First-principles data

[BLYP] FePt2Ni (space group No. 123): density of states N(E) averaged over approximately EF ± 0.4 eV = 0.949 states/eV per atom, spin polarization near the Fermi level = -55.90 %, maximum local spin moment = 3.190 μB
[HSE06] Sc5BiTe4 (space group No. 12), substitutional phosphorus impurity at the tellurium site (site 1 of 2), 1 in every 12 substituted: density of states N(E) averaged over approximately EF ± 0.4 eV = 0.436 states/eV per atom
[optB88-vdW] NiGa5 (space group I4/mcm), Pt substituting for Ni, 1 in 4 (remark: doubtful): density of states N(E) averaged over approximately EF ± 0.4 eV = 0.253 states/eV per atom
[PBEsol] Ni17Si (space group No. 12), dopant pair: middle: density of states N(E) averaged over approximately EF ± 0.4 eV = 1.528 states/eV per atom, spin polarization near the Fermi level = -54.78 %, net magnetic moment of the simulation cell (spin only) = 16.74 μB, maximum local spin moment = 0.643 μB, defect pairing energy (negative when pairing is favourable) = -0.050 eV
[HSE06] Ta2V2Si4AsP3 (space group I4mm): density of states N(E) averaged over approximately EF ± 0.4 eV = 0.162 states/eV per atom, mixing energy relative to TaVSi2As2 and TaVSi2P2 in the P4mm structure = 18.41 meV atom⁻¹
[r²SCAN] Fe4Ir2GaGe (space group P-4m2), neutral Fe vacancy (site 1 of 3), 32-atom cell: density of states N(E) averaged over approximately EF ± 0.4 eV = 0.508 states/eV per atom, spin polarization near the Fermi level = -31.52 %, net magnetic moment of the simulation cell (spin only) = 41.59 μB, maximum local spin moment = 2.949 μB
[PBEsol] CaAl2Si2 (space group No. 194), substitutional germanium impurity at the silicon site, 1 in every 12 substituted: density of states N(E) averaged over approximately EF ± 0.4 eV = 0.214 states/eV per atom
[optPBE-vdW] Ti2NiAl (space group I4/mmm): density of states N(E) averaged over approximately EF ± 0.4 eV = 1.088 states/eV per atom
[PBEsol] YScTe (space group P4/nmm): density of states N(E) averaged over approximately EF ± 0.4 eV = 0.830 states/eV per atom
[WC] MgAu3Cu (space group No. 15): density of states N(E) averaged over approximately EF ± 0.4 eV = 0.289 states/eV per atom
[r²SCAN] Ti5NbC3 (space group No. 12), substitutional hafnium impurity at the titanium site (site 2 of 4), 1 in every 20 substituted: density of states N(E) averaged over approximately EF ± 0.4 eV = 0.560 states/eV per atom
[optB88-vdW] Mg2YAg (space group No. 44): density of states N(E) averaged over approximately EF ± 0.4 eV = 0.603 states/eV per atom
[r²SCAN] Sc5Ir3 (space group P63/mcm): density of states N(E) averaged over approximately EF ± 0.4 eV = 0.741 states/eV per atom
[r2SCAN+rVV10] C14 TaCo2 (space group P63/mmc): density of states N(E) averaged over approximately EF ± 0.4 eV = 1.236 states/eV per atom, spin polarization near the Fermi level = -15.78 %, maximum local spin moment = 1.665 μB
[vdW-DF2] AgZn2 (space group No. 194) (remark: doubtful): density of states N(E) averaged over approximately EF ± 0.4 eV = 0.256 states/eV per atom
[rev-vdW-DF2] Mg2WRh3 (space group No. 123): density of states N(E) averaged over approximately EF ± 0.4 eV = 0.633 states/eV per atom
[PBEsol] Nb4W2C5 (space group No. 5): density of states N(E) averaged over approximately EF ± 0.4 eV = 0.384 states/eV per atom, isotropic shear modulus μ (Hill approximation) = 171.9 GPa, VRH-averaged elastic modulus E = 427.4 GPa, Hill-averaged Poisson ratio = 0.243
[r²SCAN] FePt3 (space group P4/mmm), Zn substituting for Pt (site 2 of 2), 1 in 24: density of states N(E) averaged over approximately EF ± 0.4 eV = 0.664 states/eV per atom, spin polarization near the Fermi level = 0.40 %, net magnetic moment of the simulation cell (spin only) = 0.112 μB, maximum local spin moment = 3.626 μB
[PBEsol] YPt3Ga3 (space group R-3): density of states N(E) averaged over approximately EF ± 0.4 eV = 0.261 states/eV per atom
[r²SCAN] V2WSi6 (space group No. 21): density of states N(E) averaged over approximately EF ± 0.4 eV = 0.390 states/eV per atom
[TASK] YScInAl (space group F-43m), neutral Al-on-Y antisite, 32-atom cell: density of states N(E) averaged over approximately EF ± 0.4 eV = 0.462 states/eV per atom
[r2SCAN+SOC] Ba3Sc2BiO9 (space group No. 164), substitutional strontium impurity at the barium site (site 2 of 2), 1 in every 6 substituted: density of states N(E) averaged over approximately EF ± 0.4 eV = 0.596 states/eV per atom
[PBEsol+SOC] Nb2CrB2 (space group No. 127): density of states N(E) averaged over approximately EF ± 0.4 eV = 0.357 states/eV per atom
[MS-B86bl] LaPdGa2Si (space group No. 5): density of states N(E) averaged over approximately EF ± 0.4 eV = 0.274 states/eV per atom
[r2SCAN+rVV10] Sc6NiGa2 (space group No. 189), neutral interstitial scandium, 27 atoms per supercell (remark: doubtful: a missing or small moment may come from starting with too little spin, or none): density of states N(E) averaged over approximately EF ± 0.4 eV = 0.931 states/eV per atom, spin polarization near the Fermi level = 4.34 %, net magnetic moment of the simulation cell (spin only) = 0.788 μB, maximum local spin moment = 0.335 μB
[PBEsol] ordered YIr2Ge1.5Si0.5 (space group No. 115), neutral iridium vacancy (site 3 of 3), 30 atoms per supercell: density of states N(E) averaged over approximately EF ± 0.4 eV = 0.433 states/eV per atom
[PBEsol] NbRu6Al5 (space group No. 12): density of states N(E) averaged over approximately EF ± 0.4 eV = 0.653 states/eV per atom
[N12] palladium diselenide (PdSe2) (space group No. 205), substitutional arsenic impurity at the palladium site, 1 in every 8 substituted: density of states N(E) averaged over approximately EF ± 0.4 eV = 0.536 states/eV per atom
[r²SCAN] Rh3CuAl2 (space group No. 123), neutral aluminum vacancy, 24 atoms per supercell: density of states N(E) averaged over approximately EF ± 0.4 eV = 0.710 states/eV per atom
[r²SCAN] CdAg5Al10 (space group No. 8), short dopant–dopant distance: density of states N(E) averaged over approximately EF ± 0.4 eV = 0.319 states/eV per atom
[r²SCAN] La2ZnCd2Ga2 (space group Cm): density of states N(E) averaged over approximately EF ± 0.4 eV = 0.544 states/eV per atom, isotropic shear modulus μ (Hill approximation) = 30.70 GPa, VRH-averaged elastic modulus E = 79.02 GPa, mixing energy relative to La2Zn3Ga2 and La2Cd3Ga2 in the C2/m structure = -5.073 meV atom⁻¹, Hill-averaged Poisson ratio = 0.287, longitudinal sound speed in the polycrystalline material = 3.803 km/s
[HSE06] HfZrAg (space group No. 107), substitutional sodium impurity at the zirconium site, 1 in every 9 substituted: density of states N(E) averaged over approximately EF ± 0.4 eV = 0.453 states/eV per atom